DFT results

We ran optB86b-vdW on SrCu₂O₃ (Pmmn) (-1% uniaxial strain along [001]) and found that its theoretical bandgap is 0.00 eV.
When Ti₂NbC₂Si (P6̄m2) is calculated with DFT-PBEsol (remark: without LO-TO splitting), the maximum zone-center phonon frequency (no LO-TO splitting) is 675 cm^-1.
We ran DFT (LDA) on NbRuAs (F4̄3m) and found that its Hill-averaged shear modulus G_H is 73.13 GPa, its Hill Young's modulus E_H is 196.7 GPa, its single-crystal elastic constant C11 is 290.1 GPa, its single-crystal elastic constant C12 is 172.3 GPa and its single-crystal elastic constant C44 is 84.52 GPa.
When SbP3O4F4 (P1) is calculated with r2SCAN+D4, the cell volume per atom is 15.7 Å3/atom.